oxygen vacancy (V_O) close to the interface between amorphous Al2O3 and amorphous SiO2, 1.2 Å deep in a-Al2O3, measured from interface 1; TASK (remark: one site in one model; shallow levels aren't counted; the defect moves or rebonds away from this site; includes a wider rearrangement of the stack; a lower structure may be missing); q(E_F = E_CBM), a-Al2O3: -2 e